Computed values

Formula  Space group  System  Theory  Remark  Surface energy [J/m2]
Bi2Se3  P21/m  (100) surface plane, d_slab = 21.7 Å  WC  doubtful: it includes the strain energy of another functional's geometry  0.13